DFT results

Calculations on Bi₂Mn₄O₉ (Pbam, orthorhombic) with PBE+U yield a lattice constant a of 7.924 Å, a lattice constant b of 8.651 Å and a lattice constant c of 6.232 Å.
In experiments on unstrained SiC (3C, F-43m), the hole mass is 0.45 m_e. Calculations on zinc-blende silicon carbide ((111) plane strained biaxially by -1.5%) with PBEsol yield a hole mass (harmonic mean over directions) of 0.505 m_e.
With PET-OMat-S (machine-learned potential), we obtain for Ni₂PtCuAl₂ (P-4m2, tetragonal) (P = 5 GPa) a volume of 14.9 Å³ per atom.
With SevenNet-0 (machine-learned potential), we obtain for Pb2TiHfO6 (P4/mmm) (remark: without LO-TO splitting) a highest zone-center phonon of 774 cm⁻¹.
With GFN1-xTB (tight binding), we obtain for TaNb3S8 (R3m) a lowest optical phonon at the zone centre (negative if imaginary) of 41.49 cm⁻¹.
With PBE+D3(BJ), we obtain for W₂Mo₂S₇Se (Cm, monoclinic) a hole mass (harmonic mean over directions) of 0.704 m_e.
With rVV10, we obtain for 2H-MoTe2 (P63/mmc) (+3.6% uniaxial strain along [1-100]) a lowest optical phonon at the zone centre (negative if imaginary) of 21.73 cm⁻¹.
With PBE, we obtain for ZrSiC₂ (R3m, rhombohedral) a volume of 13.4 Å³ per atom.